Computed values

When HfRhCu4 [F-43m] is calculated with r2SCAN, the elastic constant (C11) is 292 GPa, the elastic constant (C12) is 134 GPa and the elastic constant (C44) is 61.9 GPa.
When Cu1 Ga5 Mg4 [I4] is calculated with r2SCAN, the elastic constant (C16) is 8.0 GPa.
When Ir2 Pt1 Te6 [C2/m] is calculated with r²SCAN+rVV10, the elastic constant (C46) is 5.9 GPa.
When Ge1 Hf1 Os1 [P6̄2m] is calculated with r2SCAN, the elastic constant (C11) is 379 GPa, the elastic constant (C12) is 148 GPa, the elastic constant (C13) is 161 GPa, the elastic constant (C33) is 317 GPa and the elastic constant (C44) is 117 GPa.
When Nb1 O4 V1 [C2/m] is calculated with r²SCAN+U, the elastic constant (C11) is 273 GPa, the elastic constant (C12) is 137 GPa, the elastic constant (C13) is 108 GPa, the elastic constant (C22) is 352 GPa, the elastic constant (C23) is 97.7 GPa and the elastic constant (C33) is 300 GPa.
We ran r2SCAN on In1 Pd2 Sb1 Zr2 [I4̄2d] and found that its elastic constant (C11) is 192 GPa, its elastic constant (C12) is 92.9 GPa, its elastic constant (C13) is 93.3 GPa, its elastic constant (C33) is 187 GPa, its elastic constant (C44) is 64.6 GPa and its elastic constant (C66) is 64.4 GPa.
When MnP-type NiSi [Pnma] is calculated with r2SCAN, the elastic constant (C11) is 299 GPa, the elastic constant (C12) is 175 GPa, the elastic constant (C13) is 97.1 GPa, the elastic constant (C22) is 244 GPa, the elastic constant (C23) is 153 GPa and the elastic constant (C33) is 251 GPa.
We ran r²SCAN+U+rVV10 on C₂H₇Cl₂MnNO₂ [C2/c] and found that its elastic constant (C11) is 51.1 GPa, its elastic constant (C12) is 14.0 GPa, its elastic constant (C13) is 15.5 GPa, its elastic constant (C22) is 70.3 GPa, its elastic constant (C23) is 15.9 GPa and its elastic constant (C33) is 29.4 GPa.
When ErCu₃O₂(SeO₃)₂Cl francisite is calculated with r2SCAN, the elastic constant (C44) is 28.6 GPa, the elastic constant (C55) is 43.1 GPa and the elastic constant (C66) is 31.4 GPa.
We ran r2SCAN on Ni2 Zr1 [Cmcm] and found that its elastic constant (C11) is 238 GPa, its elastic constant (C12) is 154 GPa, its elastic constant (C13) is 135 GPa, its elastic constant (C22) is 237 GPa, its elastic constant (C23) is 124 GPa and its elastic constant (C33) is 277 GPa.
We ran r2SCAN on Ca2 O6 Ru1 Sc1 [P2₁/c] and found that its elastic constant (C11) is 265 GPa, its elastic constant (C12) is 136 GPa, its elastic constant (C13) is 95.6 GPa, its elastic constant (C22) is 291 GPa, its elastic constant (C23) is 94.6 GPa and its elastic constant (C33) is 314 GPa.
When Au4 Bi1 Ca1 [F4̄3m] is calculated with r2SCAN, the elastic constant (C11) is 129 GPa, the elastic constant (C12) is 86.5 GPa and the elastic constant (C44) is 30.5 GPa.